* InGa2B2Sb5 (space group R3m), at 1.5 GPa: DFT-r2SCAN cell length a 4.104 angstrom, c 51.43 angstrom, ρ_calc 5.876 g/cm^3, average nearest-neighbor distance 2.441 angstrom, mean radius of the first coordination shell around the antimony site 2.501 angstrom
* Cd3ZnS3Te (space group P3m1), +3% biaxial strain in the (0001) plane: DFT-r2SCAN cell length a 4.303 angstrom, c 13.50 angstrom, ρ_calc 4.807 g/cm^3, average nearest-neighbor distance 2.525 angstrom, shortest bond length from Zn to its first coordination sphere 2.325 angstrom, distance from zinc to the furthest atom in its first coordination sphere 2.549 angstrom
* Pb₄SnS₄Se (space group R3̄m): DFT-PBEsol cell length a 4.179 angstrom, c 51.18 angstrom, ρ_calc 7.431 g/cm^3, average nearest-neighbor distance 2.940 angstrom
* ZrPdCuSn (space group F4̄3m): DFT-r2SCAN cell length a 6.508 angstrom, ρ_calc 9.153 g/cm^3, average nearest-neighbor distance 2.818 angstrom
* calcium iodide (space group R3̄m): r²SCAN+D3(BJ) cell length a 4.477 angstrom, c 42.10 angstrom, ρ_calc 4.006 g/cm^3, average nearest-neighbor distance 3.131 angstrom, mean bond length at the I site for 3-fold coordination 3.131 angstrom; vs experiment: CaI2 (hexagonal, P-3m1): density 3.96 g/cm³
* VMo₂TaS₈ (space group Pmm2): r²SCAN+D3(BJ) cell length a 3.213 angstrom, cell length b 12.11 angstrom, c 5.577 angstrom, ρ_calc 5.206 g/cm^3, average nearest-neighbor distance 2.390 angstrom, shortest bond length from V to its first coordination sphere 2.350 angstrom
* SnGe₅Si₂ (space group Cmm2): DFT-r2SCAN cell length a 8.091 angstrom, cell length b 8.110 angstrom, c 5.728 angstrom, ρ_calc 4.754 g/cm^3, average nearest-neighbor distance 2.458 angstrom, shortest bond length from Ge to its first coordination sphere 2.434 angstrom
* Zr₂Ta₂SiGe (space group Imma), +1% (001) biaxial strain: DFT-r2SCAN cell length a 5.486 angstrom, cell length b 5.487 angstrom, c 14.88 angstrom, ρ_calc 9.565 g/cm^3, average nearest-neighbor distance 2.763 angstrom, shortest bond length from Zr to its first coordination sphere 2.818 angstrom